Calculated properties

Sc substituting for La in KLaHf2O6 (I-42m) (1 in 4) was studied in TPSS (remark: doubtful: it includes the strain energy of another functional's geometry), where its substitution energy equals 1.1 eV.